{"compound": "MgMnIrO₆", "space_group": "P3̄1c, No. 163", "method": "HSE06", "maximum absolute local magnetic moment on Mn (atomic-sphere integration) [Bohr magnetons]": 2.63, "maximum absolute local magnetic moment on Ir (atomic-sphere integration) [Bohr magnetons]": 1.06, "maximum absolute local magnetic moment on O (atomic-sphere integration) [Bohr magnetons]": 0.19}